Task: estimate the GGA-PBEsol result for VRh2Ge (I4/mmm).
Answer: current-weighted average electron MFP ⟨ℓ⟩ at 300 K 5.9 nm and net majority-spin polarisation of the electric current -40 %

Q: What does GGA-PBEsol give for GaFe6Ge (P4/mmm)?
A: The current-weighted average electron MFP ⟨ℓ⟩ at 300 K is 26 nm and the net majority-spin polarisation of the electric current is 40 %.

Q: What does GGA-PBEsol give for ZnFe2 (P-3m1)?
A: The current-weighted average electron MFP ⟨ℓ⟩ at 300 K is 14 nm and the net majority-spin polarisation of the electric current is 47 %.

Task: estimate the GGA-PBEsol result for Cu3Mn (Pm-3m).
Answer: current-weighted average electron MFP ⟨ℓ⟩ at 300 K 7.4 nm and absolute spin polarisation of the current 0.0 %